Simulation summary

With rVV10, we obtain for β-O (R3̄m, no. 166) a calculated E_gap of 1.50 eV.